Simulation summary

orthorhombic GaLaPtZn₂ (space group Imm2) | r2SCAN | hyperbolic spectral bandwidth Δ(ħω) 0.00 eV | average imaginary part of the interband relative permittivity (800–2500 nm) 45
monoclinic Ca₂CuGa₃ (space group Cm) | r2SCAN | real part ε1 of the complex permittivity for 633 nm light 0.54 | optical dielectric constant (imaginary part, 633 nm) 23